Simulation summary

According to rSCAN, Al1 Ga1 In2 O6 (R3, #146) (remark: doubtful: it includes the strain energy of another functional's geometry) has an energy relative to the composition-weighted average of InGaO3 and InAlO3 in their R3c forms of 2.949 meV atom⁻¹.